Simulation summary

Formula; Space group; Theory; Lowest optical-branch frequency at the BZ center (negative for an imaginary mode) [1/cm]
BaY₄Ca; P4/mmm, no. 123; SevenNet-0 (machine-learned potential); 21.94